Calculated properties

Calculations on MoCl₅ on hydroxylated m-HfO₂(1̄11) (2.3 terminal OH, 2.3 bridging OH, 2.3 H₂O per nm²) (non-dissociative adsorption, θ = 0.76 nm⁻²) with r²SCAN+rVV10 (remark: partly dissociated, with a bond stretched by over 18%; a bond of the surface opens) yield a deformation energy of the surface of 4.69 eV, a deformation energy of the adsorbate of 1.99 eV, an interaction energy of the deformed adsorbate and surface of -9.86 eV, a nonlocal dispersion term of the adsorption energy of -0.60 eV, a zero-point energy change on adsorption of 0.03 eV and a highest harmonic wavenumber of the adsorbate of 388 cm-1. Calculations on a surface Al atom (bonded to 3 O, and to F of the adsorbate; 0.5 Å above the adsorbate-free surface's top heavy atom; one of 2 alike) beside reacted WF6 (split into F4W (on Al and O) and 2 × F (on Al)) on bare α-Al2O3(0001) (coverage 0.73 per nm²) with r²SCAN ΔSCF on r²SCAN+rVV10 geometries (remark: its lab check passed, but had no case like this; other products may be lower) yield a core-level Al 2p3/2 binding-energy shift (relative to the substrate's own line) of -0.20 eV, an initial-state part of the Al 2p3/2 shift (relative to the substrate's own line) of -0.77 eV and a final-state (screening) part of the Al 2p3/2 shift (relative to the substrate's own line) of 0.57 eV. Calculations on an H atom (neighbours Zn at 1.77 Å (which has 4 O), Ga at 2.09 Å (4 O); nearest O at 2.22 and 2.26 Å) with the most spin in its sphere at interstitial H (charge 0; as H on metal; nearest metals Zn at 1.8 Å, Ga at 2.1 Å, Ga at 2.4 Å, Ga at 2.6 Å and Ga at 3.3 Å) in a-InGaZnO₄ (cooling rate 3 K/ps) with LAK on r²SCAN geometries (remark: a learned potential made the glass; the structure isn't a minimum in HSE06; this form is never the stable one in HSE06) yield a net s spin on the atom (in its PAW sphere) of 0.250 electrons. With harmonic transition-state theory on RPBE//rev-vdW-DF2, we obtain for the elementary step RhF₅* + * → RhF₄* + F* on Rh(111) a log10 of the forward rate constant in s⁻¹ (200 °C) of 9.0, a log10 of the forward rate constant in s⁻¹ (300 °C) of 9.8, a log10 of the forward rate constant in s⁻¹ (400 °C) of 10.4 and a log10 of the backward rate constant in s⁻¹ (300 °C, per site at unit coverages) of 4.4. Calculations on an O atom (neighbours Ga at 1.84 Å (which has 4 O), In at 2.20 Å (6 O), In at 2.32 Å (6 O), In at 2.40 Å (5 O)) in a-InGaZnO (In:Ga:Zn = 2:2:1) (pristine, quenched model 3) with LAK ΔSCF on r²SCAN geometries (remark: not checked against measurements; a learned potential made the glass) yield a core-level O 1s binding-energy shift (relative to its element's mean in the defect-free film) of 0.16 eV. With RPA@PBEsol//r²SCAN+rVV10, we obtain for HBr on the 2×1 reconstructed Si(100) surface terminated by one Cl per dimer atom (non-dissociative adsorption, θ = 0.85 nm⁻²) (remark: not checked against measurements) an adsorption energy (negative if bound) of -0.12 eV. Calculations on substitutional W in face-centered cubic cobalt with RPBE (remark: this method missed its lab check) yield a relaxation volume of 4.0 Å³, a slope of the formation energy with tensile biaxial strain in the (111) plane of -69 meV/% and a slope of the formation energy with tensile strain under uniaxial stress along [100] of -13 meV/%. Calculations on I atom transfer from adsorbed SiCl₂I₂ to the Si-terminated TaSi₂(101̄2) surface, leaving SiCl₂I* with harmonic transition-state theory on rev-vdW-DF2 (remark: this method missed its lab check on barriers; the surface itself rearranges) yield a log10 of the backward rate constant in s⁻¹ (300 °C, per site at unit coverages) of -3.1. With r²SCAN+rVV10, we obtain for Li adatom on free-standing monolayer InSe (remark: a shallow level, mostly set by the cell's size; depends on the cell's size; such values missed their lab check) a transition level above valence band (+1/0) of 1.71 eV, a transition level below conduction band (+1/0) of 0.36 eV and a transition level relative to the vacuum level (+1/0) of -4.56 eV. With rev-vdW-DF2//r²SCAN+rVV10, we obtain for the reaction TiI4 → TiI3* + I* on bare Ru(0001) (1.01 nm² cell) (remark: r2SCAN+rVV10 missed its lab check on barriers; a lower path may exist) a transition-state energy (relative to the separated reactants) of -5.52 eV. With r²SCAN+rVV10, we obtain for α-PbO2-type TiO2 with 1 Be for Ti and 2 Ta for Ti in 16 formula units (lowest arrangement found, stress-free, space group P1) (remark: not checked against measurements; the α-PbO2-type cell is partly reconstructed; the α-PbO2-type cell's phonons weren't tested) a shortest lattice constant of 4.558 Å, a middle lattice constant of 4.895 Å, a longest lattice constant of 5.533 Å, a volume per formula unit of 30.86 Å³ and a largest displacement from an ideal site of 1.25 Å. Calculations on gaseous Ir(MeCp)(chd) (name: (1,3-cyclohexadiene)(methylcyclopentadienyl)iridium) with B2GP-PLYP-D3(BJ)//ωB97X-D3(BJ) (remark: not checked against measurements) yield a vertical ionization energy of 7.20 eV and an adiabatic ionization energy of 6.68 eV. Calculations on gaseous Sb(SiH3) (name: (silyl)antimony) with binary-encounter-Bethe (BEB) theory on Hartree-Fock orbitals with an ωB97M-V threshold (remark: not checked against measurements) yield a peak total electron-impact ionization cross section of 10.0 Å² and an electron energy at the peak of the ionization cross section of 50 eV. With r²SCAN-D4//PBE0-D3(BJ), we obtain for the gas-phase reaction In(tBu)3 → In(tBu)2 + tBu (remark: not checked against measurements) a bond dissociation enthalpy at 298 K of 165.5 kJ/mol. With RPBE ΔSCF on r²SCAN+rVV10 geometries, we obtain for a surface Ir atom (bonded to O and 9 Ir, and to S of the adsorbate; 1.1 Å below the adsorbate-free surface's top heavy atom; one of 2 alike) beside adsorbed atomic S on (2×2)-O_fcc/Ir(111) at θ_O = 0.25 (areal coverage of 0.98 per square nanometer) a core-level Ir 4f7/2 binding energy (from the Fermi level, calibrated to one measured line) of 60.97 eV and a core-level Ir 4f7/2 binding-energy shift (relative to the substrate's own line) of 0.16 eV. Calculations on the Si-terminated C54-TiSi₂(111) surface with one Si atom at 4.4 Å depth replaced by Al (unit cell with a < b < c) with r²SCAN+rVV10 on rescaled rev-vdW-DF2 geometries (remark: the same calculation in rev-vdW-DF2 missed its lab check on pure metals; the clean surface is partly reconstructed) yield a substitution energy (Al taken from solid Al, Si returned to solid Si) of 0.27 eV.